Compound & Symmetry & Theory & Result \\
\hline
KPbAs & P63mc & r2SCAN+rVV10 & Bader volume averaged over K sites 22.8 Å3; Bader volume averaged over Pb sites 38.5 Å3; Bader volume averaged over As sites 36.0 Å3 \\
Pu$_{2}$N$_{2}$Te & No. 139 & r²SCAN & mean atoms-in-molecules (AIM) charge on Pu 1.93 e; mean atoms-in-molecules (AIM) charge on N -1.42 e; mean atoms-in-molecules (AIM) charge on Te -1.02 e \\
BaPd$_{2}$Ga$_{2}$ & No. 15 & r²SCAN & elastic modulus c$_{11}$ 83.3 GPa; elastic modulus c$_{12}$ 57.3 GPa; elastic modulus c$_{13}$ 45.6 GPa; elastic modulus c$_{22}$ 97.1 GPa; elastic modulus c$_{23}$ 59.4 GPa; elastic modulus c$_{33}$ 105 GPa \\
Mg$_{2}$RuRhAs$_{2}$ & No. 72 & r²SCAN & ruthenium 4d density of states at the Fermi energy per eV per ruthenium atom 0.84; rhodium 4d density of states at the Fermi energy per eV per rhodium atom 0.40; arsenic 4s density of states at the Fermi energy per eV per arsenic atom 0.039; arsenic 4p density of states at the Fermi energy per eV per arsenic atom 0.36 \\